Calculated properties

ωB97X-D3(BJ) gives the gas-phase protolysis Cu(hfac)(cod) + HCl → Cu(cod)Cl + Hhfac (Hhfac: hexafluoroacetylacetone (enol), cod: 1,5-cyclooctadiene, hfac: hexafluoroacetylacetonate) a Cu-Cl distance (new bond in the first product) of 2.12 Å, a Cu-Cl Mayer bond order (new bond in the first product) of 0.95, a Hirshfeld charge on the Cu in the first product of 0.32 e, a H-O distance (new bond in the second product) of 0.99 Å and a H-O Mayer bond order (new bond in the second product) of 0.88.